Computed values

Crystal & Symmetry & System & Theory & Remark & Result \\
\hline
MgO & - & (V_Mg + Sc_Mg) complex, charge 0, spin 1/2, about Cs symmetry, nucleus: Mg with 6 O at 2.01 to 2.22 Å, 2.22 Å from the atom with the most spin & HSE06 & HSE06, which gave the structure, may spread the hole too far & ²⁵Mg nuclear quadrupole coupling constant 5.94 MHz; EFG asymmetry parameter η 0.03; spin density integrated over the atom's Voronoi cell 0.008 electrons; integrated s spin density inside the atomic PAW sphere -0.002 electrons; net p-electron spin within the atom's projector augmented-wave sphere 0.001 electrons; d-projected spin magnetization within the atom's PAW sphere 0.003 electrons \\
sapphire (Al2O3) & - & (Mg_Al + Mg_Al) complex, charge -1, spin 1/2, about C1 symmetry, nucleus: Mg with 6 O at 1.91 to 2.29 Å, part of the defect, 2.29 Å from the atom with the most spin & HSE06 & - & ²⁵Mg nuclear quadrupole coupling constant 9.01 MHz; EFG asymmetry parameter η 0.25; spin density integrated over the atom's Voronoi cell 0.004 electrons; integrated s spin density inside the atomic PAW sphere -0.001 electrons; d-projected spin magnetization within the atom's PAW sphere 0.001 electrons \\
monoclinic ZrO2 & P21/c & Mg on Zr's site next to Ta on Zr's site, charge 0, spin 1/2, about C1 symmetry, nucleus: Mg with 6 O at 2.08 to 2.24 Å, part of the defect, 2.18 Å from the atom with the most spin & r²SCAN on HSE06 geometries & this charge is never the stable one; the sign means little, as η is near 1 & ²⁵Mg nuclear quadrupole coupling constant -4.49 MHz \\
bixbyite In2O3 & Ia-3 & Mg on In's site next to N on O's site, charge +1, spin 1/2, on the In site with 6 O at a mean 2.19 Å, about C1 symmetry, nucleus: Mg with 5 O at 2.02 to 2.12 Å and 1 N at 2.34 Å, part of the defect, 2.34 Å from the atom with the most spin & DD-PBE0 on HSE06 geometries & - & ²⁵Mg nuclear quadrupole coupling constant 11.1 MHz; spin density integrated over the atom's Voronoi cell 0.011 electrons \\
AlN & - & (Zn_Al + Mg_Al) complex, charge 0, spin 1, about Cs symmetry, nucleus: Mg with 4 N at 2.00 to 2.06 Å, part of the defect, 2.06 Å from the atom with the most spin & PBEsol on HSE06 geometries & - & ²⁵Mg nuclear quadrupole coupling constant 7.44 MHz; spin density integrated over the atom's Voronoi cell 0.011 electrons \\
GaN & - & (Mn_Ga + Mg_Ga) complex, charge 0, spin 3/2, about Cs symmetry, nucleus: Mg with 4 N at 2.02 to 2.12 Å, part of the defect, 3.18 Å from the atom with the most spin & PBEsol on HSE06 geometries & - & ²⁵Mg nuclear quadrupole coupling constant 7.11 MHz; spin density integrated over the atom's Voronoi cell 0.005 electrons \\